Calculated properties

| Compound | Symmetry | Functional | Remark | Mixing energy relative to Rb2CdCl2Br2 and K2CdCl2Br2 in the I4/mmm structure [meV atom⁻¹] |
|---|---|---|---|---|
| K3RbCd2Cl4Br4 | Amm2 | DFT-HSE06 | doubtful: the cell and its end members may not have kept one structure | 0.776 |